DFT results

Ir2S3 (Pbcn); DFT-r2SCAN; EFG V$_{zz}$ (Ir) 3.96 ×10²¹ V/m²; EFG asymmetry (Ir) 0.99; unsigned quadrupole coupling constant (QCC) of Ir 78.1 MHz; maximum iridium nuclear quadrupole resonance (NQR) frequency 44.9 MHz